Calculations on the C49-TiSi2 (021) surface with GGA-PBE yield a work function of 4.76 eV. When TiSi2 (Fddd) is measured, the work function is 4 eV (approximate mid-value of reported values).

Calculations on the (001) surface of Rb2Yb5Si12 (Immm) with r2SCAN+rVV10 yield a work function of 2.15 eV.

With r2SCAN+rVV10, we obtain for a (112) slab of LaMg2Pd intermetallic (Cmcm) a work function of 3.55 eV.

With r²SCAN, we obtain for a (100) slab of MgPtAu intermetallic (Pnma) a work function of 4.35 eV.

With GGA-PBE, we obtain for a (001) slab of cesium barium nickel arsenide CsBaNi4As4 (P4/mmm) (spin polarisation off) a work function of 1.06 eV.

With r2SCAN+rVV10, we obtain for a (111) slab of LiNiGa2 intermetallic (Fm-3m) (spin polarisation off) a work function of 3.47 eV.

With r²SCAN, we obtain for a (100) slab of BaAuGa intermetallic (P213) a work function of 2.75 eV.

With r²SCAN, we obtain for a (112) slab of BaMg2Pb2 intermetallic (I4/mmm) a work function of 3.66 eV.

Calculations on a (101) slab of niobium osmium boride Nb2OsB2 (P4/mnc) with r²SCAN yield a work function of 4.46 eV.

With r2SCAN+rVV10, we obtain for the fluorite-type LaH2 (110) surface (Fm-3m) a work function of 1.75 eV.

With r2SCAN+rVV10, we obtain for the (01-11) surface of Cu2ScS2 (P-3m1) a work function of 3.51 eV.

Calculations on the Ta2SiB2 (001) surface (Pmmn) with r2SCAN+rVV10 yield a work function of 4.46 eV.

With r²SCAN, we obtain for a (111) slab of Zr2TcOs intermetallic (Fm-3m) a work function of 3.63 eV.

With GGA-PBE, we obtain for a (20-21) slab of Li2Pt intermetallic (P6/mmm) a work function of 3.27 eV.

Calculations on a (100) slab of calcium palladium antimonide CaPdSb (F-43m) with r²SCAN yield a work function of 3.81 eV.

With GGA-PBE, we obtain for the (001) surface of CsNi5InSe2 (P4/mmm) (no spin) a work function of 1.23 eV.

Calculations on the (211) surface of ZrAu2Zn (Fm-3m) with r²SCAN yield a work function of 4.17 eV.

Calculations on a (110) slab of lithium strontium platinum antimonide LiSrPtSb (F-43m) with r²SCAN yield a work function of 2.15 eV.

With GGA-PBE, we obtain for the LaNiAsO (112) surface (P4/nmm) (spin polarisation off) a work function of 3.46 eV.

Calculations on a (102) slab of thorium phosphide ThP2 (Pnma) with r2SCAN+rVV10 yield a work function of 4.50 eV.

Calculations on the 1T-ZrTe2 (0001) surface with GGA-PBE yield a work function of 4.89 eV.

Calculations on the Fe3GeTe2 (0001) surface (P63/mmc) with r2SCAN+rVV10 yield a work function of 4.63 eV.

With r2SCAN+rVV10, we obtain for the (21-30) surface of ThSi2 (P6/mmm) a work function of 3.95 eV.

Calculations on a (001) slab of sodium rhodium zinc antimonide NaRh2ZnSb (I4/mmm) with r2SCAN+rVV10 yield a work function of 2.79 eV.

Calculations on a (10-11) slab of iridium antimonide IrSb (P63/mmc) with GGA-PBE yield a work function of 4.42 eV.

Calculations on a (10-12) slab of holmium copper silicide HoCuSi (P63/mmc) with r²SCAN yield a work function of 3.28 eV.

Calculations on the alpha-Sn (311) surface with GGA-PBE yield a work function of 4.13 eV. As measured, Sn (β, I41/amd) has a work function of 4.5 eV (outgassed surface, photoelectric threshold).

With r2SCAN+rVV10, we obtain for the rock salt ScBi (100) surface a work function of 4.18 eV.

Calculations on a (11-22) slab of actinium aluminum silicide AcAlSi (P-6m2) with r²SCAN yield a work function of 3.37 eV.

With GGA-PBE, we obtain for a (110) slab of Ca2Pt intermetallic (Pnnm) a work function of 2.70 eV.

With r2SCAN+rVV10, we obtain for a (10-1) slab of zirconium telluride Zr4Te3 (C2/m) a work function of 3.63 eV.

Calculations on a (001) slab of BaTh3Ir4 intermetallic (Pmmn) with GGA-PBE yield a work function of 1.67 eV.